Ga4NP2As in Pm was studied in GGA-PBEsol, where its formation energy equals -0.28 eV/atom.
V2Pt3S4Se6 in P3m1 was studied in r2SCAN-L (remark: doubtful: it includes the strain energy of another functional's geometry), where its formation energy equals -0.56 eV/atom.